First-principles data

Calculations on the removal of one surface atom as GaCl3(g) on Cl-substituted GaN(0001) (5.7 OH replaced per nm², top Ga initially 75% OH-capped and 25% H2O-capped) (surface area of 1.05 nm² per cell) with rev-vdW-DF2//r2SCAN+rVV10 (remark: not checked against measurements; a rebuilt layer, which a real surface needn't reach; an upper bound; the polar slab has an unscreened field; the starting surface has a lower form) yield a minimum removal energy over the sites sampled, any ligands coming from the surface of 4.13 eV.
Calculations on the Ru(0001)/β-Si3N4(0001) CSL heterointerface containing Mn (1.58 nm² of interface per solute atom, surface cell ratio 25:3, relative rotation 30°, residual Si3N4 strain 2.6% / 2.6%) with r2SCAN (remark: this method missed its lab check; an idealized interface, with no sites tried inside the Si3N4; includes a transfer of charge that parted faces wouldn't have) yield a Rice-Wang change in work of separation per solute atom, solute on the Si3N4 fracture surface (negative if embrittling) of -0.20 eV and a segregation-induced change in W_sep per unit area (solute staying on the Si3N4 fracture surface) of -0.02 J m⁻².
With PBEsol, we obtain for the band of the wag of NH2 bonded to Si (mixed with the Si-N stretch of NH2 bonded to Si; the higher in wavenumber of 2 such; one mode per cell) at the reacting site after the step N-H* + MoO2Cl2 → N-MoO2Cl* + HCl on Si(100)-(2×1), with one NH2 and one H on each dimer, and every NH2 on the same side of the row (1.2 nm² cell) (remark: the product may have lower forms) a harmonic vibrational frequency of 646 1/cm.
Calculations on gaseous Ir(NMe2) (name: (dimethylamido)iridium) with ωB97X-D3(BJ) yield an internuclear separation R(Ir–N) of 1.849 angstrom.